N(Si)2 dangling-bond defect near the interfaces of Si3N4 with the polar faces of Al0.25Ga0.75N, 5.2 Å into the amorphous Si3N4 from interface 1, the metal face, (0001), of Al0.25Ga0.75N against Si3N4, total charge 0, reaction: N• + H2 → N-H + H by r²SCAN+rVV10 (remark: one path at one site in one model; not checked against measurements) => initial-state energy relative to the isolated neutral dangling bond and gas-phase H2 0.27 eV, saddle-point energy relative to the neutral dangling bond and H2 at infinite separation 0.90 eV, FS energy referenced to the separated reactants, neutral dangling bond and gas-phase H2 0.17 eV, asymptotic reaction energy (separated reactants to separated products) 0.27 eV